Simulation summary

MgZn7SSe7 (P3m1) by DFT-PBEsol -> minimum optical phonon frequency ω_min at the Γ point (imaginary modes negative) 22.77 cm-1, mean clamped-ion dielectric constant 6.775, average lattice thermal conductivity at room temperature 10.78 W m⁻¹ K⁻¹, phonon thermal conductivity perpendicular to the c-axis at room temperature 11.96 W m⁻¹ K⁻¹, c-axis lattice thermal conductivity at room temperature 8.422 W m⁻¹ K⁻¹, orientation-averaged phonon thermal conductivity at room temperature for isotopically pure material 11.22 W m⁻¹ K⁻¹
HfTa₄NbC₆ (No. 156) by rSCAN -> N(E) within ~0.4 eV of EF 0.288 states/eV per atom
NbMoTe₄ (No. 187) by rVV10 -> N(E) within ~0.2 eV of EF 0.581 states/eV per atom
ordered Sn₀.₁₂₅Ge₀.₆₂₅Si₀.₂₅ (No. 35) by DFT-r2SCAN -> mean atomic volume 23.5 Å^3/atom
double perovskite MgLa₂GeO₆ by DFT-PBEsol -> minimum optical phonon frequency ω_min at the Γ point (imaginary modes negative) 23.30 cm-1, mean clamped-ion dielectric constant 4.779, static refractive index n(0) averaged over directions 2.186
Ba₄AsBr₅ (No. 71) by AM05 -> mean atomic volume 40.1 Å^3/atom
Ni₂GaGe (No. 194) by DFT-r2SCAN -> density ρ 8.399 g/cc, average nearest-neighbour interatomic distance 2.413 angstrom, a-axis length 4.004 angstrom, c lattice constant 7.397 angstrom, mean bond length between the Ge site and its 8 nearest neighbours 2.581 angstrom
AgInSTe (I212121) by MACE-MPA-0+D3(BJ) (machine-learned potential) (remark: without LO-TO splitting) -> highest Γ-point phonon frequency 279 cm-1
Cu₉Sn₂Rh (No. 71) by AM05 -> N(E) within ~0.4 eV of EF 0.427 states/eV per atom, ΔE_mix vs. I4/mmm Cu₃Sn and I4/mmm Cu₃Rh -10.20 meV/atom
In4AlPAs4 (Imm2) by DFT-HSE06 (remark: without LO-TO splitting) -> highest Γ-point phonon frequency 357 cm-1
ordered Zr₀.₅Ti₀.₅S₂Br₂ (No. 5) by rev-vdW-DF2 -> mean atomic volume 25.3 Å^3/atom
NbPd₂ (No. 71), P = 6 GPa by DFT-HSE06 -> minimum optical phonon frequency ω_min at the Γ point (imaginary modes negative) 141.9 cm-1
MgAuGaSe₃ (No. 8) by DFT-HSE06 -> computed band gap 0.71 eV
ScTi₂B₄ (No. 71) by DFT-r2SCAN -> N(E) within ~0.2 eV of EF 0.415 states/eV per atom
MgNiGa (No. 107) by DFT-r2SCAN (remark: without LO-TO splitting) -> highest Γ-point phonon frequency 308 cm-1
SiC (No. 136), -1% strain applied along the [100] axis by PET-MAD-S 1.6 (machine-learned potential) -> strain energy per atom 1.012 meV/atom, uniaxial stress (+ tensile, − compressive) -2.980 GPa
Y₃AlN (No. 221) by DFT-r2SCAN -> formation energy per atom -1.10 eV/atom
ordered TaGe₀.₅Si₁.₅ (No. 8) by DFT-PBEsol -> K0 185 GPa
ordered Rb₀.₅K₀.₅BrF (No. 63) by DFT-r2SCAN -> minimum optical phonon frequency ω_min at the Γ point (imaginary modes negative) 40.37 cm-1, mean clamped-ion dielectric constant 2.678, static refractive index n(0) averaged over directions 1.637
Cs₂OsO₂Br₄ (No. 12) by DFT-r2SCAN -> formation energy per atom -1.39 eV/atom
D022 VAl₃ by DFT-HSE06 (remark: without LO-TO splitting) -> highest Γ-point phonon frequency 400 cm-1
LaNi₂As₂ (No. 69) by DFT-r2SCAN -> a-axis length 5.827 angstrom, unit cell dimension b 5.830 angstrom, c lattice constant 10.18 angstrom, density ρ 7.798 g/cc, average nearest-neighbour interatomic distance 2.533 angstrom, average distance between Ni and its 4 nearest neighbours 2.358 angstrom
K₃AuC₄N₄ (No. 161) by DFT-PBEsol -> K0 15 GPa
Al₃NP₂ (No. 186), P = 7.5 GPa by r2SCAN+D4 -> mean atomic volume 15.7 Å^3/atom